One Cl2 molecule in densified a-SiO₂ (at one cell's limiting aperture, a ring window of 9 Si and 9 O atoms, centered 1.96 Å from the closest atom of the undeformed glass, nearest contact Cl–O 2.59 Å) was studied in PBE0-D3(BJ) on r²SCAN+rVV10 geometries (remark: not checked against measurements; the glass is a bond-switching model; for the intact gas, which may also react with the glass), where its energy barrier for permeation from the gas phase to the highest saddle point on the most favourable path through the glass equals 2.55 eV and its overall diffusion barrier along the optimal minimum-energy path (MEP) through the glass, referenced to the lowest-energy site equals 2.58 eV.